crystal & symmetry & system & theory & result \\
\hline
InGa7P2As6 & Cm, no. 8 & - & HSE06 & calculated maximum gap around the Fermi energy 1.141 eV; calculated E_gap (HOMO-LUMO) 1.141 eV \\
Cd3O2Cl2 & P2_1/c, no. 14 & (010) surface plane, 10.1 Å slab & PBEsol & E_vac − E_VBM 6.2 eV \\
HfZr2CN2 & I4/mmm & (110) surface, 11.4 Å film & HSE06 & calculated energy gap 0.0 eV \\
In3Ga4Ge2 & P-62m, no. 189 & - & PBEsol & formation energy 0.0 eV per atom \\
CsLiTeCl6 & P312 & (11-20) surface, 6.6 Å film & WC & E_vac − E_VBM 6.4 eV \\
ZnBr2 & I-42d & (110) surface, 8.2 Å film & HSE12 & calculated energy gap 4.9 eV \\
Hf3Ta3NbC7 & I4mm, no. 107 & P replacing C (PC) (site 1 of 7), doped with 14.3% phosphorus & r2SCAN & average DOS within approximately ±0.4 eV of the Fermi level 0.272 states/eV per atom \\
CaCo2As2 & P4/nmm, no. 129 & (100) surface plane, 8.1 Å slab & LDA & electron work function 3.9 eV \\
oP10-chromium tetraboride & - & - & PBEsol & formation energy -0.4 eV per atom \\
MnZnGa2 & P4/mmm, no. 123 & Hg replacing Zn (HgZn), 1 of 8 replaced & mBEEF & average DOS within approximately ±0.4 eV of the Fermi level 0.268 states/eV per atom; total magnetic moment per cell 0.005 Bohr magnetons; max. atomic spin moment ms 3.709 Bohr magnetons \\
Ti2In3 & P4/m, no. 83 & - & r2SCAN & average DOS within approximately ±0.4 eV of the Fermi level 0.602 states/eV per atom \\
YAuSi & P6_3/mmc, no. 194 & Ga replacing Si (GaSi), 1 of 8 replaced & r2SCAN+SOC & average DOS within approximately ±0.4 eV of the Fermi level 0.421 states/eV per atom \\